Computed values

Compound & System & Method & Remark & Initial-state ΔBE(O 1s) vs. the O mean in the defect-free film [eV] & Initial-state ΔBE(O 1s) vs. the same atom without the defect [eV] \\
\hline
amorphous InGaZnO4 of low density (5.53 g/cm³) & O atom (bonded to 1 In and 3 Zn; 2.82 Å from the defect) at an O vacancy holding one H (charge -1; as H on metal; the missing O was bonded to 1 In, 1 Ga and 2 Zn; nearest metals Zn at 1.9 Å, Ga at 1.9 Å, In at 2.3 Å, Zn at 2.4 Å and Ga at 3.5 Å) & r2SCAN & not checked against measurements; a learned potential made the glass; it may ionize in a larger cell; metals trap two of the electrons, and in HSE06 such forms are almost never as stable as charge +1; without the cell's charged background, about 0.2 eV higher per unit of positive charge; with the core hole its sign may differ & 0.14 & -0.22 \\